HSE gives the F-H pair (F(i)–H(i)) in indium gallium zinc oxide (No. 10) (with its cations ordered, in its lowest form at each charge) (remark: it may have changed its form; not checked against measurements) an E_form(ε_biax = -2%) − E_form(ε_biax = 0), (001) plane, q = 0 of 493 meV.